DD-r²SCAN gives Cr substituting for Ti in anatase (TiO2) (net spin 1 μB at charge +3 and 2 μB at charge +2) (remark: the same atoms are lower as another defect; the spin is unsure; such values missed their lab check) a vertical emission energy for radiative electron capture at charge state +3 of 2.04 eV.

optB88-vdW//rev-vdW-DF2 predicts that Pt(CH3)3Cp adsorbed on Si-terminated PtSi(011) (axes b < a < c) precovered with 15.8 Si per nm² (1.58 nm² cell) (remark: the same calculation in rev-vdW-DF2 missed its lab check on clean surfaces; the search may have missed a lower arrangement of the layer; it binds differently on the clean surface) has an adsorption energy relative to that on the clean surface (positive = destabilized) of 0.13 eV.

GGA-PBEsol gives ZnO in the flat-layer P6_3/mmc-type hexagonal structure (planarity imposed), with Li on 8.33% and Sc on 8.33% of cation sites (stress-free, one quasi-random Zn40Li4Sc4O48 cell) (remark: the same calculation in HSE06 missed its lab check) a computed VBM–CBM gap (counting any defect levels) of 1.1 eV.

PBEsol ΔSCF on r²SCAN+rVV10 geometries gives a surface Hf atom (bonded to 6 O, and to O of the adsorbate; 1.0 Å below the adsorbate-free surface's top heavy atom) beside reacted Si(OEt)4 (split into C6H15O3Si (on Hf and O) and C2H5O (on Hf)) on bare (001) surface of monoclinic HfO2 (coverage 0.95 per nm²) (remark: its lab check passed, but had no case like this; the surface is metastable, as it has a lower form; other products may be lower; less sure for a transition metal in a compound) a binding energy offset of the hafnium 4f7/2 photoemission peak from the substrate's own peak of -0.14 eV.

r²SCAN on HSE06 geometries predicts that Te substituting for O in alpha-quartz SiO2 [P3221, #154] (charge +1, spin 1/2, about C1 symmetry, nucleus: O with 2 Si at 1.61 to 1.62 Å, 2.97 Å from the atom with the most spin) has a ¹⁷O C_Q of -5.32 MHz and a local spin population from Voronoi analysis of 0.016 electrons.

rev-vdW-DF2 predicts that the reaction Rh(acac)(cod)(g) + 21/2 O3(g) → Rh(s) + 11 CO2(g) + 2 CO(g) + 19/2 H2O(g) (acac: acetylacetonate, cod: 1,5-cyclooctadiene) (remark: this method missed its lab check, putting depositions too far uphill) has a reaction energy (electronic) of -76.40 eV, a free energy change of the reaction at 200 °C, 1 bar of each gas of -83.95 eV, a free energy change of the reaction at 300 °C, 1 bar of each gas of -85.57 eV and a free energy change of the reaction at 400 °C, 1 bar of each gas of -87.16 eV.

r²SCAN on HSE06 geometries gives the complex formed by Cd substituting for Ga and As substituting for N in hexagonal GaN (charge 0, spin 1/2, about Cs symmetry, nucleus: N with 3 Ga at 1.90 to 1.92 Å and 1 Cd at 2.12 Å, 3.47 Å from the atom with the most spin, mean of 3 alike) (remark: in a test radical the isotropic part was over 25% off the all-electron value) an isotropic ¹⁴N hfcc of 6.62 MHz and a ¹⁴N anisotropic hyperfine constant b (A∥ = a + 2b) of 3.89 MHz.

HSE gives La in an interstitial position in theta-Al2O3 [C2/m, #12] (in the lowest form on its migration path) (remark: a rival form or path lies close; not checked against measurements) a lowest eigenvalue of the elastic dipole tensor in charge state +3, with the Fermi level at the VBM (positive for lattice expansion) of 26.1 eV, a second-largest principal value of the elastic dipole tensor P_ij at q = +3 with the Fermi level at the valence band edge (positive sign for expansion) of 31.5 eV and a maximum principal elastic dipole, charge +3, E_F − E_VBM = 0 (positive for expansion) of 45.7 eV.